Calculated properties

Within r2SCAN ΔSCF on r2SCAN+rVV10 geometries, a Sn atom (in C6H18N3Sn; bonded to 3 N, and to Si of the surface) of reacted Sn(NMe2)4 (split into C6H18N3Sn (on Si) and C2H6N (on Si)) on silicon (100) surface in the 2×1 reconstruction with one hydrogen atom bonded to each dimer atom (coverage 0.85 per nm²) (remark: its lab check passed, but had no case like this; its calibration, in a metal, may not carry over; other products may be lower) is found to have a core-level Sn 3d5/2 binding energy (from the vacuum level of the adsorbate-free surface, calibrated to one measured line) of 490.41 eV. A Sn atom (bonded to 4 N, and to 2 Mo of the surface) of intact adsorbed Sn(NMe2)4 on clean Mo(110) surface (coverage 0.89 per nm²) was studied in r2SCAN ΔSCF on r2SCAN+rVV10 geometries (remark: its lab check passed, but had no case like this; its calibration, in a metal, may not carry over; at best metastable, as a reacted form is lower), where its core-level Sn 3d5/2 binding energy (from the Fermi level, calibrated to one measured line) equals 485.49 eV.